Simulation summary

crystal & symmetry & system & method & remark & result & measured \\
\hline
MnMg4O5 & R-3m & +0.8% strain applied along the [0001] axis & rigid-ion Morse (force field) & - & E_strain 0.470 meV atom⁻¹; stress along the uniaxial loading direction (positive for tension) 1.954 GPa & - \\
tellurium-I & - & - & PBE+D3(BJ) & - & bulk elastic modulus 37 GPa & bulk modulus = 23 GPa (298 K) \\
V2Ti2ZrN5 & Immm & (001) biaxial strain, ε∥ = +1%, ε⊥ = 0 & PBE & - & density of states N(E) averaged over approximately EF ± 0.2 eV 0.633 states/eV per atom; E_strain 3.755 meV atom⁻¹; direction-averaged in-plane stress σip (positive for tension) 6.166 GPa & - \\
antimony(III) sulfide & - & 2D sheet, isotropic in-plane strain of -2% & BLYP+D3 & - & EA 4.5 eV & - \\
CdHgZn2S4 & P3m1 & at 6 GPa & r²SCAN+D3(BJ) & - & hole effective mass (harmonic mean over directions) 0.426 m0 & - \\
sodium bisulfide & P21/m & shear strain of +3.6% between the [001] and [010] directions & PBEsol & - & E_strain 0.434 meV atom⁻¹; τ 0.244 GPa & - \\
CuC6 & P6/mmm & in the AuC6 lattice & r²SCAN+SOC & doubtful: it relaxed to a cell whose proportions differ from the given one's by over 8% & density of states N(E) averaged over approximately EF ± 0.2 eV 0.138 states/eV per atom & - \\
NbScGe2 & Pmn21 & -0.75% equibiaxial strain in (100) & PBE & doubtful & density of states N(E) averaged over approximately EF ± 0.2 eV 0.263 states/eV per atom & - \\
ordered In0.75Ga0.25Se0.75S0.25 & P3m1 & +0.8% equibiaxial strain in (0001) & PET-OMAD-S+D3(BJ) (machine-learned potential) & - & E_strain 0.906 meV atom⁻¹; direction-averaged in-plane stress σip (positive for tension) 0.711 GPa & - \\
AlCuTi2 & Cmmm & +3.6% strain along the [100] axis, no transverse cell relaxation & EAM (force field) & - & E_strain 9.158 meV atom⁻¹; stress along the uniaxial loading direction (positive for tension) 4.626 GPa & - \\
BiAlPb2O6 & Fm-3m & at p = 8 GPa & r2SCAN & - & cell length a 7.879 angstrom; crystal density 10.13 g/cm^3; mean NN distance 2.081 angstrom; distance from lead to the closest atom in its first coordination shell 2.787 angstrom; longest Pb bond length in the first coordination shell 2.787 angstrom; change in cell volume -4.419 % & - \\
CSi3 & R-3m & - & MACE-MPA-0 (machine-learned potential) & - & G_VRH 34.32 GPa; polycrystalline Young's modulus (Hill) 91.17 GPa; C11 164.4 GPa; C12 91.61 GPa; C13 34.13 GPa; C33 158.0 GPa & - \\